When TaMoMnFe3 [P63mc] is calculated with r²SCAN, the crystallographic density D_x is 10.45 g cm⁻³, the E_coh is 5.11 eV per atom and the N(E_F) is 1.105 per eV per atom.